MnSn2TaO8 in Cmmm by AM05 → density of states within about 0.4 eV of the Fermi energy 0.175 states/eV per atom, spin polarization near the Fermi level 99.42 %, largest local spin magnetic moment μ_spin 3.576 Bohr magnetons
In2Pt12ZrHf in I4/mmm by r2SCAN meta-GGA → density of states within about 0.4 eV of the Fermi energy 0.466 states/eV per atom
TaW2SiMo2 in I4/mmm by DFT (PBEsol) → density of states within about 0.4 eV of the Fermi energy 0.698 states/eV per atom
VNa2S2F in C2/m, at 16 GPa by TM → density of states within about 0.4 eV of the Fermi energy 0.285 states/eV per atom, largest local spin magnetic moment μ_spin 0.927 Bohr magnetons